Simulation summary

According to r2SCAN+rVV10, monoclinic (P21/c) Hf0.5Zr0.5O2 (clamped to the polar phase's (011) plane at -3% biaxial strain, in its own lowest orientation, one quasi-random Hf16Zr16O64 cell) (remark: not checked against measurements) has a shortest lattice parameter of the pseudocubic cell of 5.093 Å, an intermediate-length cell edge in the pseudocubic setting of 5.155 Å and a longest pseudocubic axis of 5.386 Å.
According to r2SCAN+rVV10, the reaction O-[C3H9Si]* + Si2Cl6 → O-Si(SiCl3)Cl2* + [C3H9Si]Cl at a full inhibitor layer of (dimethylamino)trimethylsilane (bound by SiMe3(NMe2) + H* → SiC3H9* + C2H7N; 2.8 per nm²) on amorphous SiO2 surface bearing 4.1 OH groups per nm² (1.45 nm² cell) (remark: not checked against measurements; an unconfirmed saddle; one patch of a glass that a learned potential made; the slab has a lower form) has an apparent activation energy relative to the separated reactants of 1.64 eV and an Ea from the adsorbed state of 2.14 eV.
According to r2SCAN+rVV10, C2H4 adsorbed on Mo(110), with half a layer of O in threefold hollows (2×1) (coverage 0.89 per nm², intact) (remark: a bond of the surface opens) has a shortest bond from adsorbate C to surface Mo of 2.20 Å, a largest Δr(C–C) upon adsorption of 0.171 Å and a largest C-H bond length change, adsorbed minus free molecule of 0.025 Å.
At the r2SCAN+rVV10 level, the reaction Al-O + H2O → Al-OH + H-O of one molecule with one Al-O bond in amorphous Al3O3N (at one 1.85 Å bond picked for a low transition state, with the attacked Al bonded to 4 O and 1 N, and the leaving O to 3 Al at angles of 132° and 139° to the bond) (remark: this method missed its lab check on reaction energies; a learned potential made the glass; other bonds change too; the search is unsure in glasses with a metal) shows a Gibbs energy of reaction ΔrG (25 °C, all partial pressures 1 bar) of 0.02 eV, a Gibbs energy of reaction ΔrG (400 °C, all partial pressures 1 bar) of 0.69 eV and a Gibbs energy of reaction ΔrG (900 °C, all partial pressures 1 bar) of 1.54 eV.
At the ωB97M-V//ωB97X-D3(BJ) level, the gas-phase dissociation AlMe2Br⁺ → AlMeBr + CH3⁺ (remark: not checked against measurements) shows an energy change on dissociation at 0 K of 3.90 eV.
According to r2SCAN+rVV10, a free-standing (110) film of 5 cation layers cut from zinc blende (F-43m) GaN (indexed on a 4.5 × 4.5 × 4.5 Å cell, bare) (remark: not checked against measurements) has an avg. bond length (cation layer no. 1 from the surface, top/bottom avg.) of 1.869 Å, an avg. bond length (cation layer no. 2 from the surface, top/bottom avg.) of 1.949 Å and an avg. bond length (cation layer no. 3 from the surface, top/bottom avg.) of 1.961 Å.
According to PBE0-D3(BJ)/SMD//B3LYP-D4 with 12 explicit outer waters, the aqueous complexation of [Pb(H2O)6]²⁺ by C3H4N2 yielding [Pb(C3H4N2)(H2O)3]²⁺ + 3 H2O (ligand, in any protonation state: imidazole) (remark: the same calculation in ωB97M-V/SMD missed its lab check; the method's mean absolute error on like measurements is 2.2 log units) has a log K for binding at 25 °C of 3.0.
According to DD-r2SCAN, interstitial Co in alpha-Al2O3 (space group R-3c) (in its lowest form at each charge) (remark: not checked against measurements) has a (3+/2+) charge transition level above the VBM of 2.52 eV, a pressure coefficient of the (+3/+2) charge transition level with respect to the valence band edge of -1 meV/GPa and a d[EC − ε(+3/+2)]/dP of 51 meV/GPa.
At the PBE0-D3(BJ)//ωB97X-D3(BJ) level, gaseous Ru(EtCp) (name: (ethylcyclopentadienyl)ruthenium) (remark: not checked against measurements; a ground state's spin is unsure) shows an adiabatic electron affinity Eea of 0.52 eV and an anion vertical electron detachment energy (VEDE) of 0.50 eV.
According to r2SCAN, an As vacancy adjacent to a B vacancy in cubic BAs (in its lowest form at each charge) (remark: not checked against measurements) has a minimum principal component of the elastic dipole tensor for q = 0 (positive = expansive) of -6.1 eV, a P2 (q = 0), elastic dipole tensor eigenvalue with P1 ≤ P2 ≤ P3 (positive for expansion) of -5.8 eV and a largest principal value of the elastic dipole tensor in charge state 0 (positive for lattice expansion) of 1.2 eV.
According to ωB97X-D3(BJ), gaseous BH3(PMe3)⁺ (doublet, cation of: trihydrido(trimethylphosphine)boron) has a smallest boron–hydrogen internuclear separation (central atom to ligand) of 1.185 Å, a longest center-to-ligand B–H distance of 1.286 Å, a distance between B and P of 1.906 Å, a smallest angle subtended at boron by two bonded hydrogen atoms of 48 deg, a largest H–B–H bond angle of 116 deg and a minimum H-B-P angle of 115 deg.
According to r2SCAN, a regular silicon-silicon bond with extra chlorine close to the interface between SiO2 and Si(001) (model 2) (1.9 Å into the Si from interface 1) (remark: one site in one model; the defect moves or rebonds away from this site; includes a wider rearrangement of the stack; not checked against measurements) has a dissociation energy for release of a free Cl atom, defect charge q = +1 in both initial and final states of 3.58 eV and a BE relative to gas-phase atomic Cl (EF − EV = 0 in Si, positive = favorable binding) of 2.02 eV.
According to r2SCAN-D4/SMD//B3LYP-D4 with no outer waters, the aqueous conversion of [Al(C2H5NO2)(OH)(H2O)4]²⁺ (octahedral, singlet, ligand bound by 1 carboxyl O, protonated at amine N) to [Al(C2H4NO2)(H2O)4]²⁺ (octahedral, singlet, ligand bound by 1 amine N and 1 carboxyl O) (balanced by liquid water; ligand, in any protonation state: glycinate) (remark: not checked against measurements) has a standard Gibbs free energy change at 25 °C of 6.5 kJ/mol.
According to HSE06 on r2SCAN+rVV10 geometries, a freestanding (001)-oriented tetragonal ZrO2 (P42/nmc) thin film with a thickness of 6 cation layers (indexed on a 3.6 × 3.6 × 5.2 Å cell, with 2 HF taken up on each face per 26 Å² cell) (remark: not checked against measurements) has a bulk energy difference ΔE, parent phase minus monoclinic (P21/c) phase of 95.3 meV per cation.
At the HSE06 (partly with r2SCAN force constants) + T-matrix and Boltzmann transport level, substitutional B in alpha-Ge (charge -1, no free-carrier scattering, 1e20 defects/cm³) (remark: the same calculation in r2SCAN missed its lab check on dopants that give free carriers; from a small supercell, whose images affect the defect strongly) shows a 300 K lattice thermal conductivity with phonon MFPs boundary-limited to 20 nm of 7.30 W/mK, a 300 K lattice thermal conductivity with phonon MFPs boundary-limited to 100 nm of 15.2 W/mK and a 300 K lattice thermal conductivity with phonon MFPs boundary-limited to 1000 nm of 28.5 W/mK.
According to r2SCAN, a Ga atom (bonded to 5 O; 3.41 Å from the defect) at interstitial H (charge -1; as H on metal; nearest metals Zn at 1.6 Å, Zn at 1.8 Å, Ga at 2.8 Å, Ga at 3.0 Å and In at 3.1 Å) in a-InGaZnO4 model prepared by cooling at 3 K/ps (remark: such values missed their lab check; a learned potential made the glass; usually not the lowest form at this charge) has a C_Q (e²qQ/h) of ⁷¹Ga of 11.2 MHz and an electric field gradient asymmetry parameter of 0.75.